{"compound": "hydroxylated α-cristobalite SiO2(101) (single silanols, 4.9 OH/nm²)", "system": "loss peak (mostly the O-H stretch of weakly hydrogen-bonded OH bonded to Si) in the infrared difference spectrum (after less before, reacting groups only, field normal to the surface, 20 cm-1 line width) of the step O-HfCl3* + H2 → O-HfHCl2* + HCl (earlier: HfCl4 binds at O-H and loses Cl as HCl), cell covering 1.6 square nanometres", "method": "r2SCAN+rVV10", "remark": "such values missed their lab check in r2SCAN+rVV10; the product may have lower forms", "harmonic normal-mode frequency [cm^-1]": 3775}
{"compound": "amorphous multicomponent oxide with In, Ga and Zn cations in a mole ratio of 1:1:2", "system": "Ga atom (with a share of the trapped electrons; neighbours O at 1.85 and 1.86 Å; nearest metal In at 2.76 Å; 2.73 Å from the defect) at an O vacancy (charge 0; the missing O was bonded to 1 In and 2 Zn; nearest metals Zn at 1.9 Å, Zn at 2.0 Å, Ga at 2.7 Å, In at 2.7 Å and Zn at 3.5 Å)", "method": "HSE06 on r2SCAN geometries", "remark": "such values missed their lab check; a learned potential made the glass", "⁷¹Ga NMR quadrupolar coupling parameter C_Q [MHz]": 55.4, "EFG tensor asymmetry": 0.42}
{"compound": "amorphous ternary oxide containing indium and zinc in a mole ratio of 1 to 3", "system": "Zn atom (bonded to 4 O; 3.84 Å from the defect) at an O vacancy with one H 3.7 Å away (charge -1; as H on metal; the missing O was bonded to 4 Zn; the metals nearest to the vacant site are Zn at 1.3 Å, Zn at 1.7 Å, Zn at 1.7 Å, Zn at 2.8 Å and In at 3.3 Å)", "method": "r2SCAN meta-GGA", "remark": "not checked against measurements; a learned potential made the glass; it may ionize in a larger cell; metals trap two of the electrons, and in HSE06 such forms are almost never as stable as charge +1; includes a lasting rearrangement of the glass; without the cell's charged background, about 0.2 eV higher per unit of positive charge; with the core hole its sign may differ", "Zn 1s binding energy shift in the initial-state approximation, relative to the Zn mean in the pristine film [eV]": 0.01, "initial-state Zn 1s core-level binding energy shift relative to the same atom in the defect-free structure [eV]": -0.15}
{"compound": "gas-phase dissociative electron attachment e⁻ + Cr(CO)5(CNMe) → Cr(CO)5 + CNMe⁻ (as loosely held pieces)", "system": "CNMe: methyl isocyanide", "method": "r2SCAN-D4//ωB97X-D3(BJ)", "remark": "not checked against measurements", "thermodynamic energy threshold E_thr at 0 K [eV]": 2.17}